Computed values

cubic perovskite F3KMn in Pm-3m, #221 was studied in r²SCAN, where its lattice parameter along the a axis equals 4.184 Å. Experiment gives it a = 4.182 Å (cubic perovskite, X-ray diffraction).